Calculated properties

Compound  Space group  System  Theory  Remark  Result
alpha-quartz GeO2  P3121  B on Ge's site  r²SCAN with HSE06 band edges  this method missed its lab check  most positive stable charge 1 e; lowest stable defect charge state -1 e
non-crystalline In-Ga oxide of metal composition In:Ga = 2:1  -  O atom (bonded to 3 In and 1 Ga; 3.58 Å from the defect) at interstitial H (charge -1; as a hydroxyl; nearest metals Ga at 2.4 Å, In at 2.6 Å, In at 2.6 Å, Ga at 2.8 Å and In at 2.9 Å)  DFT-r2SCAN  not checked against measurements; a learned potential made the glass; metals trap two of the electrons, and in HSE06 such forms are almost never as stable as charge +1; without the cell's charged background, about 0.2 eV higher per unit of positive charge; with the core hole its sign may differ  O 1s XPS binding energy shift (initial-state approximation) referenced to the mean of all O sites in the defect-free film 0.19 eV; initial-state O 1s core-level binding energy shift relative to the same atom in the defect-free structure 0.28 eV
Si(111), with one H on each top Si atom  -  etch step (*Si)2SiF2 + HF(g) → (*Si)SiF3 + *SiH (HF breaking the Si-Si back bond; once the site has reacted with 1 HF), 1.15 nm² cell  r²SCAN+rVV10  -  interatomic Si-F distance in the activated complex (bond made by the reaction) 1.88 Å; interatomic Si-H distance in the activated complex (bond made by the reaction) 1.84 Å; fluorine-hydrogen distance in the transition-state geometry, for the bond that breaks 1.13 Å; r‡(Si-Si), bond cleaved in the reaction 2.69 Å; lower bound on the imaginary frequency of the transition state 761 1/cm
CdTe (cadmium telluride)  No. 216  antiphase boundary on (110), offset in-plane from the ideal structure, free-hole density n_h = 2×10²⁰/cm³  PBEsol on r²SCAN geometries  not checked against measurements  planar fault energy 849 mJ/m²
interstitial K solute atom in hydrogenated amorphous silicon carbonitride SiCN:H (39% H)  -  for q = +1, averaged over cells with only the lowest-energy site of each counted  DFT-r2SCAN  the glass is a bond-switching model  electrons lost by K according to Bader charge analysis 0.87 e; net spin moment 0 Bohr magnetons
gaseous MoCl5(OH)  -  name: pentachloro(hydroxo)molybdenum  ωB97M-V//ωB97X-D3(BJ)  -  Mo 4d component of the MO hosting the attached electron after geometry relaxation of the anion 60 %; Cl 3p component of the MO hosting the attached electron after geometry relaxation of the anion 36 %; RMS radius of the excess-electron orbital in the relaxed anion 1.8 Å
[Ga(C5H7O2)(OH)(H2O)3]⁺ in aqueous solution  -  octahedral, singlet, ligand bound by 2 carbonyl O; ligand, in any protonation state: acetylacetonate  ωB97M-V/SMD//B3LYP-D4 with 12 explicit outer waters  -  intrinsic atomic orbital charge summed over the explicit outer waters 0.24 e
initially bare Ni(100), after adsorbing 16.7 H per nm²  -  reaction H(g) → H(surface), 0.96 nm² cell  rev-vdW-DF2//r²SCAN+rVV10  r2SCAN+rVV10 missed its lab check; its electronic state is in doubt  coverage-averaged reaction energy, 0 → this coverage -2.96 eV
gas-phase protolysis Si(CH3)3(N(CH3)2) + HI → SiI(CH3)3 + HN(CH3)2  -  -  ωB97M-V//ωB97X-D3(BJ)  -  Eckart-barrier tunneling enhancement factor at the highest saddle point at 100 °C 1; Eckart-barrier tunneling enhancement factor at the highest saddle point at 200 °C 1; Eckart-barrier tunneling enhancement factor at the highest saddle point at 300 °C 1; Eckart-barrier tunneling enhancement factor at the highest saddle point at 400 °C 1
CHCC* dissociation into CH* and C2* on Mo(110)  -  -  optB88-vdW//rev-vdW-DF2  not checked against measurements  reaction energy with each species adsorbed separately -0.89 eV
isolated neutral Mn–Pd diatomic system  -  lowest-lying state found, measured from the free-atom dissociation limit  scalar-relativistic CCSD(T)  not checked against measurements  E_int at R = 1.3 Å 28.59 eV; E_int at R = 1.4 Å 18.65 eV; E_int at R = 1.8 Å 1.235 eV; E_int at R = 2 Å -0.856 eV
monoclinic hafnia  No. 14  Mo interstitial, charge -1, spin 1/2, about C1 symmetry, nucleus: O with 4 Hf at 2.12 to 2.33 Å and 1 Mo at 2.36 Å, 2.36 Å from the atom with the most spin  r²SCAN on HSE06 geometries  in a test radical the isotropic part was over 25% off the all-electron value  a_iso(¹⁷O) -14.4 MHz; electron–nuclear dipolar coupling constant T for ¹⁷O (A∥ = A_iso + 2T) 1.07 MHz
gas-phase dissociation SnMe2(iPr)⁺ → SnMe2⁺ + iPr  -  -  ωB97M-V//ωB97X-D3(BJ)  not checked against measurements  ΔE of dissociation at 0 K 2.78 eV
bare W(110) surface  -  reaction Mo(MeCp)(CO)2(NO) → Mo(MeCp)(CO)(NO)* + CO* (Mo(MeCp)(CO)2(NO) = dicarbonyl(methylcyclopentadienyl)(nitrosyl)molybdenum) at a full inhibitor layer of acetic acid (bound by AcOH → C2H3O2* + ½ H2; 7.4 per nm²), lateral cell area 1.48 nm², under 10 Pa of gas  transition-state theory on rev-vdW-DF2//r²SCAN+rVV10  not checked against measurements; a product has no bond to the surface, and might desorb; the inhibitors move aside, over an unknown barrier; the product can fall back, so it assumes a further step that takes 1 s; with estimated vibrations  log10(r_net / s⁻¹) per site at 150 °C, competing reactions neglected -35.0; log10(r_net / s⁻¹) per site at 250 °C, competing reactions neglected -31.8; log10(r_net / s⁻¹) per site at 350 °C, competing reactions neglected -29.6
H2O/Rh(111)  -  -  rev-vdW-DF2  -  minimum bond length from adsorbed-species oxygen to surface rhodium 2.27 Å; d(O–H) in the adsorbate 0.98 Å
a-Ga2O3  -  H atom (neighbours Ga at 1.60 Å (which has 4 O), Ga at 1.81 Å (3 O); nearest O at 2.38 and 2.58 Å; H at 2.22 Å) at an O vacancy holding two H (charge 0; as two H on metals; the missing O was bonded to 3 Ga; nearest metals Ga at 1.6 Å, Ga at 1.8 Å, Ga at 2.7 Å, Ga at 2.8 Å and Ga at 3.4 Å)  HSE06 on r²SCAN geometries  such values missed their lab check, which had only other elements; a learned potential made the glass  nuclear quadrupole coupling constant C_Q of ²H 0.091 MHz; η_Q 0.13
Lu/Ta co-substituted Pca2₁ HfO2 (Lu on 6.25% of cation sites, Ta on 6.25% of cation sites)  -  zero external stress, one special quasi-random Hf28Lu2Ta2O64 cell, domain-wall-free switching with interchange of the spacer and polar layers  r²SCAN+rVV10  not checked against measurements; another path to the same state is lower  polarisation switching barrier 84.1 meV per formula unit
an isolated pair of neutral Li and C atoms  -  lowest electronic state found, spin-unrestricted  scalar-relativistic r²SCAN  -  net unpaired electron count at an internuclear distance of 0.6 Å 1; net unpaired electron count at an internuclear distance of 0.7 Å 1; net unpaired electron count at an internuclear distance of 0.8 Å 1; net unpaired electron count at an internuclear distance of 0.9 Å 1; net unpaired electron count at an internuclear distance of 1 Å 1; net unpaired electron count at an internuclear distance of 1.1 Å 1
fragmentation pathway [FeOF2]⁺ → FeF2 + [O]⁺ (gas phase)  -  -  ωB97M-V//ωB97X-D3(BJ)  not checked against measurements; the double hybrid and the other functionals disagree; a ground state's spin is unsure; spin-contaminated  ΔE of dissociation at 0 K 3.92 eV
wz-Al0.75Sc0.25N:Ca,Si with 4.17% Ca and 4.17% Si as percentages of all cation sites  -  cell and ions relaxed to zero stress, single Al32Sc12Si2Ca2N48 SQS cell  DFT-PBEsol  not checked against measurements  a-axis lattice parameter 3.245 Å; c-axis lattice parameter 5.009 Å
bare Cu(111) surface  -  trihydrido(trimethylamine)aluminium adsorbed, simulation cell cross-section 0.88 nm²  transition-state theory on r²SCAN+rVV10  -  E_a(molecular desorption, 250 °C) in the Arrhenius rate law 1.85 eV; log₁₀ of the Arrhenius prefactor for desorption of the intact molecule, in s⁻¹, at 250 °C 17.0; log10 of the first-order rate constant for molecular desorption in s⁻¹ at 150 °C -5.1; log10 of the first-order rate constant for molecular desorption in s⁻¹ at 250 °C -0.8; log10 of the first-order rate constant for molecular desorption in s⁻¹ at 350 °C 2.0; log10 of the first-order rate constant for molecular desorption in s⁻¹ at 450 °C 4.1
substrate-free ZrO2 film with a thickness of 6 cation layers, cut parallel to the (001) plane of the polar Pca21 crystal  -  polar axis c, with 1 × (O added as a peroxide) on each face per 27 Å² cell, faces named by its polarization as cut  r²SCAN+rVV10  not checked against measurements; the film left that phase as it relaxed, and what it became depends on the search; rough  energy of an S = 1 state with respect to the S = 0 state 3.7 eV
β-silicon nitride  -  Pt substitutional on Si, charge -3, spin 1/2, about C1 symmetry, nucleus: N with 2 Si at 1.64 to 1.67 Å and 1 Pt at 2.00 Å, 2.0 Å from the atom with the most spin  PBEsol on HSE06 geometries  -  a_iso(¹⁴N) 2.96 MHz; b(¹⁴N) in A∥ = a + 2b 1.90 MHz; e²Qq/h (¹⁴N) -1.75 MHz; local spin population from Voronoi analysis 0.042 electrons
gaseous Mo(MeCp)(CO)(NO)  -  name: carbonyl(methylcyclopentadienyl)(nitrosyl)molybdenum  ωB97X-D3(BJ)  -  Hirshfeld charge on Mo 0.43 e; total Hirshfeld charge of the CH₃C₅H₄ fragment -0.03 e; CO ligand charge (Hirshfeld) -0.14 e; Hirshfeld charge on the nitrosyl ligand -0.26 e